formula	space group	case	method	computed band gap Eg [eV]
Mg₃SeO₆	No. 148	-	HSE06@PBE	4.43
rhombohedral AlBiO₃(11-20) surface	-	10.8 Å thick film	HSE06@PBE	3.60
InGa2P2As	Cm	(010) surface, 8.0 Å film	HSE06@PBE	1.90
ordered Ge₀.₅Si₀.₅O₂(010) surface	No. 14	8.7 Å thick film	revPBE+D3(BJ)	3.06